Simulation summary

intermetallic Ba4Mg3Ag2 (C2/m, No. 12) / r2SCAN / plasma frequency 2.16 eV / rms band velocity at the Fermi level 2.88 ×10⁵ m/s / bulk resistivity × electron mean free path 34.8 ×10⁻¹⁶ Ω m² / minimum plasma energy ħω_p 1.67 eV / maximum Drude plasma frequency 2.70 eV / ρλ product along the best axis 24.7 ×10⁻¹⁶ Ω m²
intermetallic Sr2MgCu4Ga3 (P-4m2, No. 115) / r2SCAN / plasma frequency 4.78 eV / rms band velocity at the Fermi level 5.56 ×10⁵ m/s / bulk resistivity × electron mean free path 12.8 ×10⁻¹⁶ Ω m² / minimum plasma energy ħω_p 3.77 eV / maximum Drude plasma frequency 5.21 eV / ρλ product along the best axis 10.6 ×10⁻¹⁶ Ω m²